Computed values

r²SCAN on HSE06 geometries predicts that Ru on the Ga site (RuGa) in wurtzite gallium nitride (P6$_3$mc, hexagonal) (charge 0, spin 1/2, about Cs symmetry, nucleus: Ga with 4 N at 1.95 to 1.96 Å, 3.24 Å from the atom with the most spin, mean of 2 alike) (remark: the isotropic part lacks core polarization; in a test radical the isotropic part was over 25% off the all-electron value) has a ⁶⁹Ga isotropic hyperfine coupling of 54.1 MHz and a ⁶⁹Ga anisotropic hyperfine parameter b (A∥ = a + 2b) of 2.18 MHz.